DFT results

Task: estimate the r²SCAN+rVV10 result for the reaction Si-H* + TiBr4 → Si-Br* + TiHBr3 on Si(100) (2×1) reconstructed surface with every dimer atom capped by one H (1.18 nm² periodic slab model) (remark: this method missed its lab check on barriers).
Answer: transition-state energy relative to the adsorbed state 1.06 eV and energy of the transition state with respect to the separated reactants 0.67 eV

Task: estimate the r²SCAN+rVV10//rev-vdW-DF2 result for the surface step TaCl₅* + Al* ⟶ TaCl₄* + AlCl* on Al₃Ta(110) terminated by Al (remark: this method puts whole depositions too far uphill; the program warned about an electronic state).
Answer: reaction energy with each species adsorbed separately -0.64 eV

Q: What does r²SCAN+rVV10 give for one W atom on free-standing monolayer 1T-SnS2 with one S vacancy in the upper face (remark: not checked against measurements; may not be converged)?
A: The energy barrier for passing through the monolayer from its lowest-energy site is 3.52 eV.

Q: What does HSE06 on r²SCAN geometries give for an O atom (bonded to 2 In, 1 Ga and 1 Zn at 1.82 to 2.25 Å) in amorphous InGaZnO4 (cooled at 270 K/ps) (defect-free, quenched sample 8) (remark: such values missed their lab check; a learned potential made the glass)?
A: The C_Q(¹⁷O) is -3.69 MHz.

Q: What does ωB97M-V without VV10//ωB97X-D3(BJ) give for gaseous PMe (name: methylphosphorus)?
A: The permanent dipole moment is 1.34 D.

Task: estimate the DFT (r2SCAN) result for a H interstitial defect in Os (osmium) (P6₃/mmc, hexagonal) (energetically preferred site, H with 6 neighboring Os) (remark: rough, from a coarse k-mesh).
Answer: V_rel 2.2 Å^3

Task: estimate the vdW-DF2 result for SbMe3 adsorbed on bare Cu(111) (molecularly adsorbed at 1.14 per nm²) (remark: the same calculation in r2SCAN+rVV10 missed its lab check).
Answer: adsorption energy E_ads (negative = exothermic) -0.72 eV

Task: estimate the r²SCAN-D4//ωB97X-D3(BJ) result for the gas-phase ion-pair formation e⁻ + NiCl2(NCMe) → NiCl(NCMe)⁺ + Cl⁻ + e⁻ (NCMe: acetonitrile) (remark: not checked against measurements).
Answer: reaction threshold energy from thermochemistry at 0 K 7.14 eV

Task: estimate the r²SCAN-D4//rev-vdW-DF2 result for solid-state BiBr₃ (molecular solid, P21/c, 4 f.u. per primitive cell) (remark: the same calculation in rev-vdW-DF2 missed its lab check on differences between like compounds; melting and decomposition are ignored; the crystal's bond lengths may be wrong, to judge by measurements; the molecule's bonding changes as it leaves the crystal).
Answer: decadic logarithm of the saturation pressure p_sat in Pa at 25 °C -4.3, decadic logarithm of the saturation pressure p_sat in Pa at 200 °C 2.7, decadic logarithm of the saturation pressure p_sat in Pa at 250 °C 3.9, decadic logarithm of the saturation pressure p_sat in Pa at 300 °C 4.8 and T_subl at p_sat = 1 Torr 450 K

Task: estimate the transition-state theory on optB88-vdW//r²SCAN+rVV10 result for the reaction O-H* + RuO4 → O-RuO3(OH)* on amorphous HfO₂ with 6.7 OH/nm² (1.19 nm² surface unit cell, gas-phase pressure of 10 Pa) (remark: r2SCAN+rVV10 missed its lab check on sticking probabilities; a structure isn't fully relaxed; one patch of a glass that a learned potential made).
Answer: kB T² d ln k/dT for the reaction from the adsorbed state at 250 °C 1.30 eV, lg(k/s⁻¹) for the reaction starting from the adsorbed state, 250 °C -1.1 and log10 of the one-way (forward) rate per site in s⁻¹ at 250 °C, with no reverse reaction -5.5

Q: What does LAK on r²SCAN geometries give for an O atom (bonded to 3 In; 2.42 Å from the defect) at an O vacancy holding two H (charge 0; as two H on metals; the missing O was bonded to 4 In; nearest metals In at 2.1 Å, In at 2.2 Å, In at 2.2 Å, In at 2.3 Å and Zn at 3.5 Å) in a-In-Zn-O (cation ratio In:Zn = 1:1) (remark: such values missed their lab check; a learned potential made the glass)?
A: The C_Q(¹⁷O) is 5.18 MHz.

Task: estimate the PBEsol on HSE06+D3(BJ) geometries result for a Se vacancy (charge -2; 1.6 Å into the monolayer WSe2 from the interface; nearest its centre are W at 2.4 Å, W at 2.6 Å and W at 2.6 Å) in a stack of amorphous HfO₂/monolayer WSe₂ stack (remark: atoms' shifts narrowly missed their lab check; one small model of the interface).
Answer: defect-induced ΔEB(W 4f) (initial state, one atom 4.2 Å from the defect center, lower of 2 distinct values there) -0.54 eV, defect-induced chemical shift of the tungsten 4f binding energy (initial state, one atom, higher-valued of 2 environments at 4.2 Å from the defect centre) -0.48 eV and defect-induced O 1s BE shift in the initial-state approximation (one atom, 4.2 Å from the defect center) -0.08 eV

Task: estimate the RPBE//rev-vdW-DF2 result for on Ru(10-11), the step Ru(CH₂C(CH)CH₂)(a) → Ru(a) + CH₂C(CH)CH₂(a) (remark: this method puts whole depositions too far uphill).
Answer: reaction energy with each species adsorbed separately 0.12 eV

Task: estimate the r²SCAN+rVV10 result for a freestanding ZrO₂ membrane with (100) faces and 8 cation layers, derived from the tetragonal P42/nmc polymorph (1 O replaced with 1 NH per face per 37 Å² surface unit cell, indices based on a 3.6 × 3.6 × 5.2 Å unit cell) (remark: not checked against measurements; it may have no barrier to the lower form; only metastable).
Answer: mean bond length of N bound to 4 cations (inside the film) 2.15 Å and mean Bader charge of N bound to 4 cations (inside the film) -1.64 e

Task: estimate the r²SCAN on r²SCAN+rVV10 geometries result for one H2 molecule in TiO₂ (amorphous) (at the migration bottleneck of one glass model, inside a ring with 5 Ti and 5 O members, centred 1.64 Å from the nearest atom before gas insertion, tightest contact 1.85 Å from guest H to host O) (remark: not checked against measurements; a learned potential made the glass; for the intact gas, which may also react with the glass; a lower path may be missing).
Answer: percolation barrier for permeation through the glass, measured from the free gas 1.83 eV and energy barrier for diffusion along the easiest path through the glass (highest point minus lowest-energy site) 1.69 eV

Q: What does DD-RSH-CAM give for a B interstitial defect in trigonal yttrium oxide fluoride?
A: The dNN(B–O) at q = +3 is 1.35 angstrom, the dNN(B–O) at q = +1 is 1.40 angstrom, the dNN(B–O) at q = 0 is 1.49 angstrom, the dNN(B–O) at q = -1 is 1.32 angstrom, the dNN(B–O) at q = -2 is 1.41 angstrom and the dNN(B–O) at q = -3 is 1.48 angstrom.

Task: estimate the ωB97M-V//PBE0-D3(BJ) result for gaseous Mo(O)HCl2.
Answer: ground-state spin multiplicity 2

Task: estimate the ωB97X-D3(BJ) result for gaseous HSO2 (name: hydridodioxosulfur).
Answer: zero-point energy 0.448 eV

Task: estimate the optB88-vdW//rev-vdW-DF2 result for the formation of OH* and H* from H₂O* on the Al/Ni-terminated NiAl(110) slab with O preadsorbed at an areal density of 10.7 nm⁻² (periodic surface cell of 0.94 square nanometres) (remark: the same calculation in rev-vdW-DF2 missed its lab check on clean surfaces' barriers; the surface itself rearranges; the barrier may be too high, as the path starts above the reactants' lowest state).
Answer: forward barrier Ea,fwd, referenced to the adsorbed reactant 1.14 eV

Q: What does r²SCAN+rVV10 on rev-vdW-DF2 geometries give for an ordered monolayer of the phosphonic acid C6H7O3P (R-PO(OH)2 → RPO3* + H2, R = phenyl) on uncoated TiN(100) substrate (surface density 3.74 molecules per nm², 1 in each cell) (remark: not checked against measurements)?
A: The energy of reaction per attached molecule starting from the unfunctionalised substrate and the gas (negative if downhill) is -3.39 eV and the bare-substrate work function is 2.80 eV.

Task: estimate the DFT-PBEsol result for Ag solute atom at the [1-10]-axis Σ3 symmetric tilt CSL boundary on the (112) plane of bcc Mo (one segregated atom for every 0.73 nm² of boundary) (remark: only its sign in r2SCAN was checked against measurements).
Answer: Δ(2γ_int) per solute atom in the Rice-Wang model, solute in the as-cleaved position (negative = embrittling) -1.41 eV

Q: What does rev-vdW-DF2 give for the Nb_W defect in freestanding single-layer 2H-WSe₂ at +2% biaxial strain (remark: a carrier spreads over the cell; a lower bound, as the guest's own compounds aren't counted; not checked against measurements)?
A: The defect formation energy in the neutral charge state, W-rich limit, bulk bcc Nb as the Nb reservoir is -0.91 eV and the defect formation energy in the neutral charge state, Se-rich limit, bulk bcc Nb as the Nb reservoir is -2.36 eV.

Task: estimate the PBEsol on r²SCAN+rVV10 geometries result for a short-circuited Mo(110)/Hf₀.₅Zr₀.₅O₂(001)/Mo(110) capacitor with a polar Pca2_1 film (8 cation planes thick, ordered alloy, bcc Mo strained to fit the film, abrupt single-domain model, polarization counted from cubic fluorite, with 1/6 O added for each outermost cation at its top interface, at the bottom electrode) (remark: the same calculation in r2SCAN+rVV10 missed its lab check; includes any change in the interface's bonding).
Answer: change in electron Schottky barrier height on polarization reversal (P away from minus toward the electrode) 0.10 eV

Q: What does r²SCAN+rVV10 give for the etch step (*N)2SiF2 + HF(g) + iPrOH(g) → (*N)SiF3 + *NH + CH3(CH(CH3)(OH))(g) (HF breaking the Si-N back bond, with iPrOH as the proton's relay; once the site has reacted with 1 HF; the site also has a dative bond to *NH2) on β-Si₃N₄(0001) surface with 6.0 NH₂ groups and 6.0 NH groups per nm² (lateral cell size: 1.50 nm²) (remark: this method missed its lab check on barriers; a lower adsorbed state, with the proton already passed, may exist; a lower path may exist)?
A: The ΔE‡ relative to the adsorbed reactants is 1.28 eV.